compound; symmetry; system; method; remark; result; observed
Co₂PdSiO₄; #42; (001) plane strained biaxially by +1.5%; mBEEF; -; volume 12 Å3/atom; -
TiCu₅; #216; uniaxially strained by +0.5% along [110]; HISS; -; "density of states N(E) averaged over approximately EF ± 0.2 eV 0.452 states/eV per atom; energy relative to the unstrained structure 0.176 meV/atom; longitudinal stress in uniaxial tension (+) or compression (−) 0.883 GPa"; -
CsTlIn₂ICl₃; #8; -; PBEsol; -; volume 34 Å3/atom; -
Ir₂CdGa; #225; -; TM; -; "density of states N(E) averaged over approximately EF ± 0.2 eV 0.277 states/eV per atom; average Fermi velocity 8.570 10⁵ m/s"; -
NiPbH₆; #166; -; HSE06+BSE; -; refractive index n at 589 nm with electron-hole interaction 3.348; -
Ta₂SnSe₄; #44; -; SevenNet-0 (machine-learned potential); -; "Hill-averaged shear modulus GH 14.10 GPa; VRH-averaged elastic modulus E 38.84 GPa; ν_VRH 0.377; isotropic aggregate VP 3.040 km s⁻¹; transverse wave speed cT in a polycrystalline solid 1.349 km s⁻¹; Debye temperature from elastic constants 156.3 K"; -
ZnIn2Se4; R3m; +1% biaxial strain in the (0001) plane; HSE06+D3; -; "computed minimum vertical band gap 0.790 eV; energy relative to the unstrained structure 1.688 meV/atom; average in-plane normal stress (+ tensile, − compressive) 1.086 GPa"; unstrained ZnIn2Se4 (phase not stated): smallest direct gap = 2.0 eV
TiMoRu₂; #123; (100) plane strained biaxially by -1.6%; LDA; doubtful: the average over energy may be far from the value at the Fermi level itself, and can even change the other way; density of states N(E) averaged over approximately EF ± 0.2 eV 0.773 states/eV per atom; -
Fe₆CoNi₃; #99; -; PBEsol; -; enthalpy of formation 0.0 eV/atom; -
Cu6Pb; R-3m; -; r²SCAN; -; "lattice parameter a 4.102 Å; lattice constant c 19.99 Å; crystallographic density Dx 10.07 g/cm³; mean nearest-neighbour distance 2.459 Å"; -
Ga₂Al₄P₃Sb₃; #115; ordered P4̄m2 structure with 22% unlike-atom pairs; PBE0-1/3; -; computed minimum vertical band gap 2.224 eV; -
TaNb₃P₈; #1; (001) plane strained biaxially by +2.4%; GAM; doubtful: it relaxed to a cell whose proportions differ from the given one's by over 8%; "energy relative to the unstrained structure 10.31 meV/atom; average in-plane normal stress (+ tensile, − compressive) 4.867 GPa"; -
Sc₅Co₄Pd; #123; -; r²SCAN; -; enthalpy of formation -0.4 eV/atom; -
BeZn₃S₂Se₂; #160; -; TPSSh; -; computed electronic band gap 2.8 eV; -
CoPtNi₂; #119; -; r²SCAN; -; net magnetic moment μ 1.0 μB per atom; -
In₂CuVS₄; #38; -; TASK; -; "density of states N(E) averaged over approximately EF ± 0.2 eV 0.135 states/eV per atom; degree of spin polarisation around EF 78.81 %; highest spin moment of any atom 2.138 μ_B"; -